Calculations on hexagonal Ba₂Cu₆As₃ (No. 189) with r²SCAN yield a mean Bader charge on barium atoms of 1.35 e, a mean Bader charge on copper atoms of 0.05 e and a mean Bader charge on arsenic atoms of -1.01 e.
Calculations on Nd12C6I17 (C2/c) with r2SCAN+rVV10 yield a mean Bader charge on neodymium atoms of 1.67 e, a mean Bader charge on carbon atoms of -1.38 e and a mean Bader charge on iodine atoms of -0.69 e.
With r²SCAN, we obtain for trigonal NaLaEuH₆ (No. 143) a mean Bader charge on sodium atoms of 0.84 e, a mean Bader charge on lanthanum atoms of 1.84 e, a mean Bader charge on europium atoms of 1.46 e and a mean Bader charge on hydrogen atoms of -0.69 e.
Calculations on orthorhombic ZrNb₂Mo₂ (No. 63) with r²SCAN yield a mean Bader charge on zirconium atoms of 1.08 e, a mean Bader charge on niobium atoms of 0.27 e and a mean Bader charge on molybdenum atoms of -0.81 e.
With r2SCAN+rVV10, we obtain for triclinic C₁₁H₁₅LaO₁₀ (No. 2) a mean Bader charge on lanthanum atoms of 2.34 e, a mean Bader charge on hydrogen atoms of 0.30 e, a mean Bader charge on carbon atoms of 0.54 e and a mean Bader charge on oxygen atoms of -1.28 e.
Calculations on hexagonal Nd₃AgSiS₇ (No. 173) with r²SCAN yield a mean Bader charge on silver atoms of 0.24 e, a mean Bader charge on neodymium atoms of 1.99 e, a mean Bader charge on silicon atoms of 2.71 e and a mean Bader charge on sulfur atoms of -1.27 e.
Calculations on hexagonal Ca₆SiBi₂ (No. 189) with r2SCAN+rVV10 yield a mean Bader charge on calcium atoms of 1.25 e, a mean Bader charge on silicon atoms of -2.91 e and a mean Bader charge on bismuth atoms of -2.31 e.
Calculations on monoclinic Cs₂K₄Fe₂O₅ (No. 12) with r2SCAN+U yield a mean Bader charge on cesium atoms of 0.76 e, a mean Bader charge on potassium atoms of 0.80 e, a mean Bader charge on iron atoms of 1.13 e and a mean Bader charge on oxygen atoms of -1.40 e.
Calculations on orthorhombic C₆H₁₀O (No. 19) with r2SCAN+rVV10 yield a mean Bader charge on carbon atoms of 0.17 e, a mean Bader charge on hydrogen atoms of 0.02 e and a mean Bader charge on oxygen atoms of -1.22 e.
Calculations on monoclinic Ca₃N₂ (calcium nitride) (No. 12) with r²SCAN yield a mean Bader charge on calcium atoms of 1.37 e and a mean Bader charge on nitrogen atoms of -2.06 e.
With r²SCAN, we obtain for tetragonal MgCoZn₂ (No. 139) a mean Bader charge on magnesium atoms of 1.58 e, a mean Bader charge on cobalt atoms of -0.73 e and a mean Bader charge on zinc atoms of -0.42 e.
With r2SCAN+rVV10, we obtain for rhombohedral RbAtBr₂ (No. 166) a mean Bader charge on rubidium atoms of 0.86 e, a mean Bader charge on astatine atoms of 0.28 e and a mean Bader charge on bromine atoms of -0.57 e.
Calculations on Ta4Ru5Ga (P4/mmm) with r²SCAN yield a mean Bader charge on tantalum atoms of 1.25 e, a mean Bader charge on ruthenium atoms of -1.08 e and a mean Bader charge on gallium atoms of 0.43 e.
With r2SCAN+U, we obtain for LiFePO4 (Pnma) a mean Bader charge on lithium atoms of 0.92 e, a mean Bader charge on iron atoms of 1.50 e, a mean Bader charge on phosphorus atoms of 3.85 e and a mean Bader charge on oxygen atoms of -1.57 e.
Calculations on trigonal MgFeNpO₆ (No. 163) with r2SCAN+U yield a mean Bader charge on magnesium atoms of 1.76 e, a mean Bader charge on iron atoms of 2.00 e, a mean Bader charge on neptunium atoms of 2.92 e and a mean Bader charge on oxygen atoms of -1.11 e.
With r2SCAN+rVV10, we obtain for Sr8Sb5I (I-4) a mean Bader charge on strontium atoms of 1.38 e, a mean Bader charge on antimony atoms of -2.03 e and a mean Bader charge on iodine atoms of -0.93 e.